DFT results

ScAlTaNbO8 (#8); SevenNet-l3i5+D3(BJ) (machine-learned potential); isotropic shear modulus μ (Hill approximation) 55.30 GPa; isotropic Young's modulus in the Voigt–Reuss–Hill (VRH) scheme 149.7 GPa; highest Γ-point phonon frequency of the simulation cell 897.0 cm^-1; mixing enthalpy with respect to Cm Al2TaNbO8 and Cm Sc2TaNbO8 29.34 meV per atom; Poisson's ratio νH in the Hill approximation 0.353; polycrystalline P-wave velocity 6.940 km s⁻¹
ordered KI0.5Cl0.5 (#123); r2SCAN meta-GGA; isotropic shear modulus μ (Hill approximation) 7.81 GPa; isotropic Young's modulus in the Voigt–Reuss–Hill (VRH) scheme 19.85 GPa; mixing enthalpy with respect to Fm-3m KCl and Fm-3m KI 55.96 meV per atom; Poisson's ratio νH in the Hill approximation 0.270; polycrystalline P-wave velocity 3.103 km s⁻¹; speed of sound (shear waves, polycrystal) 1.741 km s⁻¹
Al7BSb8 (Imm2); PET-OMat-S (machine-learned potential); isotropic shear modulus μ (Hill approximation) 19.54 GPa; isotropic Young's modulus in the Voigt–Reuss–Hill (VRH) scheme 51.51 GPa; highest Γ-point phonon frequency of the simulation cell 448.8 cm^-1; mixing enthalpy with respect to P42/mnm AlSb and P42/mnm BSb 54.36 meV per atom; Poisson's ratio νH in the Hill approximation 0.318; empirically estimated Vickers hardness 2.950 GPa
Au3TaS4 (#215); HSE06 hybrid DFT; isotropic shear modulus μ (Hill approximation) 19.12 GPa; isotropic Young's modulus in the Voigt–Reuss–Hill (VRH) scheme 48.54 GPa; elastic modulus C11 73.48 GPa; elastic modulus C12 15.86 GPa; elastic modulus C44 14.45 GPa; Poisson's ratio νH in the Hill approximation 0.269
FrRbK2BrCl3 (Pm); r2SCAN meta-GGA; isotropic shear modulus μ (Hill approximation) 7.86 GPa; isotropic Young's modulus in the Voigt–Reuss–Hill (VRH) scheme 20.29 GPa; mixing enthalpy with respect to P2/m FrRbK2Cl4 and P2/m FrRbK2Br4 1.465 meV per atom; Poisson's ratio νH in the Hill approximation 0.290; polycrystalline P-wave velocity 2.879 km s⁻¹; speed of sound (shear waves, polycrystal) 1.566 km s⁻¹
ordered Hg0.5Zn0.5Se0.5Te0.5 (#156); SevenNet-0 (machine-learned potential); isotropic shear modulus μ (Hill approximation) 11.53 GPa; isotropic Young's modulus in the Voigt–Reuss–Hill (VRH) scheme 31.65 GPa; elastic modulus C11 54.47 GPa; elastic modulus C12 34.34 GPa; elastic modulus C13 31.27 GPa; elastic modulus C33 70.43 GPa
Ta8Pd (#139); EAM (force field); isotropic shear modulus μ (Hill approximation) 63.20 GPa; isotropic Young's modulus in the Voigt–Reuss–Hill (VRH) scheme 170.0 GPa; elastic modulus C11 239.9 GPa; elastic modulus C12 156.5 GPa; elastic modulus C13 154.0 GPa; elastic modulus C33 239.7 GPa
Cm3CdO4 (#221); GGA-PBEsol (remark: not the ground state); isotropic shear modulus μ (Hill approximation) 47.65 GPa; isotropic Young's modulus in the Voigt–Reuss–Hill (VRH) scheme 127.5 GPa; highest Γ-point phonon frequency of the simulation cell 333.9 cm^-1; largest atomic spin magnetic moment 6.195 μ_B; mixing energy relative to CmO and CdO in the Fm-3m structure 38.54 meV per atom; Poisson's ratio νH in the Hill approximation 0.338
HgP2 (#8); PET-OMat-S (machine-learned potential); isotropic shear modulus μ (Hill approximation) 12.50 GPa; isotropic Young's modulus in the Voigt–Reuss–Hill (VRH) scheme 30.75 GPa; Poisson's ratio νH in the Hill approximation 0.230
Co2PdPtNi8 (C2/m); SevenNet-0 (machine-learned potential); isotropic shear modulus μ (Hill approximation) 66.44 GPa; isotropic Young's modulus in the Voigt–Reuss–Hill (VRH) scheme 182.9 GPa; highest Γ-point phonon frequency of the simulation cell 282.5 cm^-1; mixing enthalpy with respect to Cmmm CoPdNi4 and Cmmm CoPtNi4 -1.946 meV per atom; Poisson's ratio νH in the Hill approximation 0.377; polycrystalline P-wave velocity 5.643 km s⁻¹
cubic CaSiO3 perovskite (Pm-3m); GGA-PBEsol; isotropic shear modulus μ (Hill approximation) 162.8 GPa; isotropic Young's modulus in the Voigt–Reuss–Hill (VRH) scheme 395.6 GPa; elastic modulus C11 378.2 GPa; elastic modulus C12 158.1 GPa; elastic modulus C44 211.6 GPa; Poisson's ratio νH in the Hill approximation 0.215
Cs3K2NaP3H3 (#146); GGA-PBEsol; isotropic shear modulus μ (Hill approximation) 5.19 GPa; isotropic Young's modulus in the Voigt–Reuss–Hill (VRH) scheme 13.63 GPa; highest Γ-point phonon frequency of the simulation cell 2134 cm^-1; mixing enthalpy with respect to P3m1 CsNaPH and P3m1 CsKPH 0.257 meV per atom; Poisson's ratio νH in the Hill approximation 0.312; polycrystalline P-wave velocity 2.578 km s⁻¹